{"compound": "orthorhombic Na3TlO2", "space_group": "Pnma, orthorhombic", "method": "DFT-r2SCAN", "highest polar longitudinal frequency [cm-1]": 482}
{"compound": "cubic RbCdF3", "space_group": "Pm-3m", "method": "DFT-r2SCAN", "highest polar longitudinal frequency [cm-1]": 476}
{"compound": "monoclinic Ba2SrY2Cu2PtO10", "space_group": "C2/m, monoclinic", "method": "r2SCAN and HSE06", "highest polar longitudinal frequency [cm-1]": 681}
{"compound": "perovskite CaCrO3", "method": "r2SCAN+U and PBEsol+U", "highest polar longitudinal frequency [cm-1]": 676}
{"compound": "ZnC4N6", "space_group": "Pnma", "method": "r2SCAN and r2SCAN+rVV10", "remark": "has imaginary modes", "highest polar longitudinal frequency [cm-1]": 2369}
{"compound": "trigonal LaScIrO6", "space_group": "P-31c, trigonal", "method": "r2SCAN and HSE06", "highest polar longitudinal frequency [cm-1]": 722}
{"compound": "Nb2Ru3Sn2", "space_group": "R3m", "method": "DFT-r2SCAN", "highest polar longitudinal frequency [cm-1]": 283}
{"compound": "cubic Rb2Sr2(CO3)3", "space_group": "I2_13, cubic", "method": "DFT-r2SCAN", "highest polar longitudinal frequency [cm-1]": 1513}
{"compound": "hexagonal Ba3InCl3F6", "space_group": "P6_3/m, hexagonal", "method": "DFT-r2SCAN", "highest polar longitudinal frequency [cm-1]": 452}
{"compound": "triclinic Ca2PbSi3O9", "space_group": "P-1, triclinic", "method": "DFT-r2SCAN", "highest polar longitudinal frequency [cm-1]": 1072}
{"compound": "monoclinic Na2BeSiO4", "space_group": "P2_1/c, monoclinic", "method": "DFT-r2SCAN", "highest polar longitudinal frequency [cm-1]": 1090}
{"compound": "Ca5Ge3O11", "space_group": "P-1", "method": "DFT-r2SCAN", "highest polar longitudinal frequency [cm-1]": 849}
{"compound": "orthorhombic AgMgCo2F8", "space_group": "Amm2, orthorhombic", "method": "r2SCAN+U and HSE06", "highest polar longitudinal frequency [cm-1]": 567}
{"compound": "rhombohedral Ag2MnTeO6", "space_group": "R3, rhombohedral", "method": "r2SCAN+U and HSE06", "highest polar longitudinal frequency [cm-1]": 681}
{"compound": "cubic Cs2NaVCl6", "space_group": "Fm-3m, cubic", "method": "r2SCAN+U+rVV10 and HSE06", "highest polar longitudinal frequency [cm-1]": 343}
{"compound": "trigonal CaCO3", "space_group": "P321, trigonal", "method": "DFT-r2SCAN", "highest polar longitudinal frequency [cm-1]": 1560}